AlAs(110) grown on Ba3V2O8(01-12) | r²SCAN+rVV10 | work of separation (WoS) 1.31 J/m² | shortest interatomic distance across the interface 1.85 angstrom | interface dipole barrier 2.59 eV
CaF2(111) grown on YPO4(110), lattice match 2 | r²SCAN+rVV10 | work of separation (WoS) 0.970 J/m² | shortest interatomic distance across the interface 2.14 angstrom | interface dipole barrier -1.43 eV
P2O5(100) grown on AlSb(110) | r²SCAN+rVV10 | work of separation (WoS) 0.0630 J/m² | shortest interatomic distance across the interface 2.04 angstrom | interface dipole barrier -0.485 eV
KZnF3(110) grown on Sr2Nb2O7(010) | r²SCAN+rVV10 | work of separation (WoS) 0.767 J/m² | shortest interatomic distance across the interface 2.41 angstrom | interface dipole barrier -0.0381 eV
BaTiF6(11-20) grown on CaMg2As2(0001) | r²SCAN+rVV10 | work of separation (WoS) 0.572 J/m² | shortest interatomic distance across the interface 1.92 angstrom | interface dipole barrier 0.345 eV
Pt(110) grown on CdBr2(0001) [4H polytype] | r²SCAN+rVV10 (remark: this method failed a lab check: work of separation) | work of separation (WoS) 0.571 J/m²
TiO2(100) (P42/mnm) grown on SnS(100) | r²SCAN+rVV10 | work of separation (WoS) 0.341 J/m² | shortest interatomic distance across the interface 2.86 angstrom | interface dipole barrier 0.577 eV
GaSb(110) grown on Mg2Ge(110) | r²SCAN+rVV10 | work of separation (WoS) 1.40 J/m² | shortest interatomic distance across the interface 2.54 angstrom | interface dipole barrier 0.581 eV
FeSe2(001) grown on SnO2(101) | r²SCAN+rVV10 | work of separation (WoS) 1.26 J/m² | shortest interatomic distance across the interface 1.83 angstrom | interface dipole barrier -1.40 eV
Cu(111) grown on MgI2(0001) | r²SCAN+rVV10 (remark: this method failed a lab check: work of separation) | work of separation (WoS) 0.364 J/m²
LiBr(110) grown on Cu3TaS4(110), lattice match 2 | r²SCAN+rVV10 | work of separation (WoS) 0.645 J/m² | shortest interatomic distance across the interface 2.32 angstrom | interface dipole barrier -0.267 eV
In(101)/Ta-ended Ta2N(10−11) | r²SCAN+rVV10 | interfacial cleavage energy 3.12 J/m² | adhesion energy W_ad (capped at twice the metal's surface energy) 1.03 J/m² | equilibrium contact angle 0 degrees | interfacial spacing d 1.53 angstrom
hexagonal MoTe2(0001) grown on AgScO2(0001) | r²SCAN+rVV10 | work of separation (WoS) 0.994 J/m² | shortest interatomic distance across the interface 2.56 angstrom | interface dipole barrier 0.478 eV
CeO2(110) grown on GeSe(001) | r²SCAN+rVV10 | work of separation (WoS) 0.701 J/m² | shortest interatomic distance across the interface 1.74 angstrom | interface dipole barrier -0.172 eV
W(110)/C-ended MoC(0001) | r²SCAN+rVV10 | interfacial cleavage energy 8.56 J/m² | adhesion energy W_ad (capped at twice the metal's surface energy) 7.82 J/m² | equilibrium contact angle 0 degrees | interfacial spacing d 1.42 angstrom
TiSi2(111) (Fddd) grown on MgO(100) | r²SCAN+rVV10 (remark: this method failed a lab check: work of separation) | work of separation (WoS) 0.556 J/m²